Simulation summary

Task: estimate the optB86b-vdW result for a neutral Li-on-Hg antisite in Li2HgBr4 [I-42m] (35-atom cell).
Answer: net spin magnetic moment per cell 0.997 Bohr magnetons and maximum atom-resolved spin moment 0.116 Bohr magnetons

Task: estimate the r2SCAN+SOC result for the (010) surface of RhBi2 [P21/c] (13.6 Å film).
Answer: DOS near EF (about ±0.2 eV) 0.467 states/eV per atom

Q: What does BEEF-vdW give for NiCu3 (0 0 1) [Pmmn, No. 59] (4.3 Å thick layer) (remark: doubtful: it includes the strain energy of another functional's geometry)?
A: The surface energy γ is 1.43 J m-2.

Task: estimate the MACE-MPA-0 (machine-learned potential) result for Mn6CN2 [P-31m, No. 162] (remark: without LO-TO splitting).
Answer: highest Γ-point phonon frequency 511 cm^-1

Task: estimate the DFT (LDA) result for YSc2Pd4In [R-3m].
Answer: DOS near EF (about ±0.2 eV) 0.576 states/eV per atom

Q: What does r2SCAN+D3(BJ)-ATM give for a neutral Zn-on-Zr antisite in Zr4ZnGa [P4/mcc] (24-atom cell, from the pure elements) (remark: doubtful: it includes the strain energy of another functional's geometry)?
A: The defect formation energy is 0.94 eV.

Task: estimate the HISS result for BaMg2Ag2Ga2 (11-20) [R-3m, No. 166] (11.3 Å thick layer) (remark: doubtful).
Answer: DOS near EF (about ±0.2 eV) 0.445 states/eV per atom

Task: estimate the DFT (r2SCAN) result for an In_Sn center in NiSnSb [R-3m, No. 166] (with 12.5% indium).
Answer: DOS near EF (about ±0.4 eV) 0.463 states/eV per atom

Task: estimate the hybrid DFT (HSE06) result for TaCoNi2 (1 0 0) [I-4m2, No. 119] (9.1 Å thick layer).
Answer: work function 4.32 eV

Q: What does DFT (r2SCAN) give for vanadium at the W position in W4Mo5 [I4/mmm, No. 139] (with 25% vanadium)?
A: The DOS near EF (about ±0.4 eV) is 0.488 states/eV per atom.

Q: What does DFT-PBEsol give for Co3PtCu3 [R3m]?
A: The volume is 11.7 A^3/atom.

Q: What does GW (G0W0 from r2SCAN) give for an ultrathin sheet of SbS2 [C2/m, No. 12] (2-layer stack)?
A: The calculated Eg^dir is 2.342 eV.